Computed values

Task: estimate the r2SCAN+rVV10 result for the ligand transfer F* + Al(CH3)3 → CH3* + AlF(CH3)2, which hands CH3 to a top Al atom (originally bonded to 3 O and 3 F) on fluorinated (0001)-oriented alpha-phase Al2O3, fluorine areal density 15.3×10¹⁴ cm⁻² (surface area of 1.37 nm² per cell) (remark: this method missed its lab check on barriers; a surface atom is also pulled from its site; the product has a lower form).
Answer: Ea,overall (largest rise from any state to a later one, incl. desorption) 2.59 eV

Task: estimate the RPBE on rescaled rev-vdW-DF2 geometries result for B diffusion toward the bulk at the Ru(0001) surface (1.7 B atoms/nm², from the lowest-energy site within 2.15 Å below the surface to the lowest-energy site at a depth of 2.15–4.3 Å) (remark: not checked against measurements).
Answer: overall ΔE‡ (no ZPE correction) 2.47 eV